We ran DFT (PBE) on Ta₂ZrC₃(010) surface (space group No. 71) (9.1 Å film) and found that its computed bandgap energy is 0.0 eV.
When the V_{N}⁰ defect (next to 6 Ti) in ordered Zr₀.₂Ti₀.₈N (space group No. 12) (30-atom cell, from the pure elements) is calculated with DFT (PBEsol), the formation energy is 2.9 eV.
When In₃PAsSb(010) surface (space group No. 44) (8.9 Å film) is calculated with MACE-MPA-0 (machine-learned potential), the γ_surf is 0.4 J/m2.
When the (010) surface of PdNiSi2 (space group P21/m) (3.4 Å film) is calculated with DFT (PBE), the mean NN distance is 2.229 Å, the slab thickness d between the centres of the outermost atoms is 1.510 Å and the minimum interatomic distance is 2.187 Å.